With PET-OMAD-S (machine-learned potential), we obtain for monoclinic BiAs7Se12 (space group Pm, monoclinic) a V/N of 24.2 Å3/atom.
With SG4, we obtain for tetragonal Hf4Ta3NbN4 (space group I4mm, tetragonal) a formation energy from the elements of -1.22 eV atom⁻¹.
Calculations on Au_Pt in hexagonal TiPtSi (space group P63mc, hexagonal) (1 out of 12) with GGA-PBEsol yield a near-Fermi-level density of states (DOS, window half-width ≈ 0.4 eV) of 0.454 states/eV per atom.
Calculations on V_Ge⁰ (site 2 of 3) in monoclinic SiGe (space group C2, monoclinic) (Ge-rich limit, 30-atom supercell) with HSE (remark: doubtful: it includes the strain energy of another functional's geometry) yield an energy of formation of 3.88 eV.